Calculated properties

At the LDA level, NaBa2O6I (Fm-3m) shows a longitudinal speed of sound in a polycrystal of 5.284 km/s, a transverse speed of sound in a polycrystal of 3.022 km/s and an elastic Debye temperature of 416.8 K. At the r2SCAN level, the (010) surface of PdIn2 (Fddd) (7.4 Å film) shows a work function of 4.2 eV. According to r2SCAN, Pb substituting for Sb (site 1 of 3) in Ba2AgZn3Sb4 (C222) (1 in 12) has a substitution energy of 0.3 eV. According to HSE06, the (010) surface plane of Sr$_2$Ag$_2$ZrS$_5$ (C2/m) (slab thickness = 3.9 Å) has a computed band gap of 3.9 eV. According to HSEsol, a (100) film of BaPt2Zn4 (about 8 Å thick (on the ordered crystal's own axes), with Ga for the outermost Zn) has a work function of 3.9 eV. At the MACE-MPA-0 (machine-learned potential) level, a neutral Zr vacancy (5-fold site) in Zr2N2O (C2/m) (30-atom cell, from the pure elements) shows a formation energy of 9.1 eV. According to HSE12s, the (0001) surface plane of RhPt$_2$Al$_4$ (R-3m) (slab thickness = 13.7 Å) (remark: doubtful: it includes the strain energy of another functional's geometry) has a surface energy of 1.6 J/m2. At the M06-SX level, a Ru$_\text{Al}$ center in w-AlN (substituted fraction x = 1/36) shows a computed gap between filled and empty levels of 0.000 eV, a net spin moment of the cell of 1 μB and a largest spin moment on one atom of 0.726 μB. At the r2SCAN level, the (11-20) surface plane of BaRh$_2$Zn (R3m) (slab thickness = 8.7 Å) shows a mean distance to the nearest neighbour of 2.622 Å, a distance between the film's outermost nuclei of 6.944 Å and a shortest distance between two atoms of 2.464 Å. According to DD-r2SCANH, a neutral Ir$_\text{S}$ center (site 2 of 2) in CuIrS$_2$ (P2$_1$/m) (simulation box of 32 atoms) (remark: doubtful) has a computed widest gap near the Fermi level of 0.824 eV. According to r2SCAN+SOC, the (100) surface plane of Hf$_2$Zr$_2$Nb$_3$N$_7$ (C2/m) (slab thickness = 9.9 Å) (remark: doubtful) has a density of states within about 0.2 eV of the Fermi level of 0.448 states/eV per atom. According to r2SCAN+D3(BJ)-ATM, a neutral Se interstitial in Hf4ZrSe6Te4 (P3m1) (45-atom cell, from the pure elements) (remark: doubtful: it includes the strain energy of another functional's geometry) has a formation energy of 1.5 eV. At the HSE06 level, Al substituting for In in HfAuIn (P-6m2) (1 in 12) (remark: doubtful) shows a density of states within about 0.4 eV of the Fermi level of 0.377 states/eV per atom. According to r2SCAN, a Ca$_\text{Sr}$ center in SrB$_6$ (Pm-3m) (substituted fraction x = 1/8) has a computed gap between filled and empty levels of 0.000 eV. According to PET-MAD-S 1.6 (machine-learned potential), the (100) surface of Zr2Pt2Ga (C2/c) (8.8 Å film) has a surface energy of 2.0 J/m2. According to PET-OMat-S (machine-learned potential), a neutral Br-on-Sb antisite in Ca3SbBr3 (Pm-3m) (28-atom cell, from the pure elements) has a formation energy of 0.6 eV. According to PBEsol, a Zr$_\text{Ca}$ center in CaNi$_3$Al$_2$ (P6/mmm) (substituted fraction x = 1/6) has a substitution energy of -0.1 eV. According to PBEsol, MnZnSnSe$_4$ (Imma) has a density of states within about 0.4 eV of the Fermi level of 0.424 states/eV per atom, a spin polarisation near the Fermi level of 19.81 % and a largest spin moment on one atom of 3.449 μB. According to r2SCAN, a Pd$_\text{Ni}$ center (site 1 of 3) in Mg$_3$Ni$_5$O$_8$ (R-3m) (substituted fraction x = 1/10) (remark: not the ground state) has a lattice constant a of 5.965 Å, a lattice constant c of 14.51 Å, a mean distance from the doped site to its 6 nearest neighbours of 2.208 Å and a change in volume per atom of 1.539 %. According to HSEsol, ZrP$_2$O$_6$F$_2$ (P-3m1) has a computed smallest direct gap of 6.016 eV. According to PET-MAD-S 1.6 (machine-learned potential), Ti$_5$WZn$_2$ (I4/mmm) has a lowest optical phonon at the zone centre (negative if imaginary) of 98.66 cm⁻¹. At the HSEsol level, the (100) surface plane of Ti$_2$CuH$_2$ (I4/mmm) (slab thickness = 9.3 Å) shows a density of states within about 0.2 eV of the Fermi level of 0.343 states/eV per atom. According to SCAN+rVV10, wolframite-type MoFeO4 has a density of states within about 0.4 eV of the Fermi level of 0.423 states/eV per atom, a spin polarisation near the Fermi level of -99.61 % and a largest spin moment on one atom of 3.815 μB. According to PET-MAD-S 1.6 (machine-learned potential), Al$_2$B$_3$As$_3$Sb$_2$ (Imm2) has a bulk modulus of 86 GPa. According to PBEsol, the (11-20) surface of YbAl2Si2 (P-3m1) (8.3 Å film) has a work function of 3.8 eV. According to PBEsol, HfPo (P63/mmc) (remark: doubtful) has a mean Fermi velocity of 3.778 10⁵ m/s. According to HISS, the (100) surface plane of Rb$_4$IrO$_4$ (I4/m) (slab thickness = 8.2 Å) (remark: not the ground state) has an ionization energy of 2.9 eV. According to MACE-MPA-0 (machine-learned potential), a neutral v$_\text{Ga}$ center in ordered Ga$_{0.4}$Al$_{0.6}$Sb (I-4m2) (30-atom supercell, referenced to the pure elements) has a formation energy of 1.6 eV. According to HSE06, the (100) surface of InAl2As3 (Pmn21) (6.2 Å film) has an ionization energy of 5.7 eV. At the mBEEF level, a neutral Am vacancy in AmO2 (Fm-3m) (24-atom cell, Am-rich) (remark: doubtful: it includes the strain energy of another functional's geometry) shows a formation energy of 10.0 eV. At the HSE06 level, N substituting for O (site 2 of 3) in SrVP2O8 (C2/m) (1 in 24) (remark: doubtful) shows a computed widest gap near the Fermi level of 1.491 eV. According to HISS, a neutral Cr-on-Ti antisite in Ti2Cr2CN3 (R-3m) (32-atom cell) has a net spin moment of the cell of 23.38 μB and a largest spin moment on one atom of 2.658 μB.